Computed values

crystal, functional, remark, "ΔE_seg (reference: same defect in bulk CuAl2, negative = segregation favored) [eV]"
diffusion of the interstitial N along the (211) twin boundary in θ-CuAl2, RPBE, not checked against measurements, -0.24